DFT results

HfSn3Se8, isolated sheet by PBEsol (remark: doubtful) => electronic DOS in a window of about ±0.2 eV centered on the Fermi energy 0.093 states/eV per atom
ZrTiNi2Si4 [Pm], +3% biaxial strain in the (010) plane by LDA => maximum first-shell bond length around nickel 2.652 Å, lattice strain Δd/d0 of the (010) planes -2.314 %
Ni2PF [R-3m] by PBEsol => electronic DOS in a window of about ±0.2 eV centered on the Fermi energy 0.373 states/eV per atom, average Fermi velocity 2.395 10⁵ m/s
ScTeCl, sheet by HSEsol => calculated Eg (direct) 2.329 eV
SiO2 [C2221], +2% biaxial strain in the (001) plane, other dimensions held by PBE => calculated energy gap 5.5 eV [expt.: unstrained SiO2 (amorphous, fused silica): band gap = 8.9 eV]
rocksalt SnSb [#225] by r²SCAN => electronic DOS in a window of about ±0.2 eV centered on the Fermi energy 0.389 states/eV per atom, average Fermi velocity 14.43 10⁵ m/s
Sr2ZrTiO6 [#87], uniaxially strained by +1% along [001], zero transverse strain by PET-MAD-S 1.6 (machine-learned potential) => strain energy Es 1.235 meV atom⁻¹, uniaxial stress (tension positive) 3.081 GPa
TlCuO [Cmme] by PBE => softest optical mode frequency at q = 0 (negative if unstable) -39.16 cm-1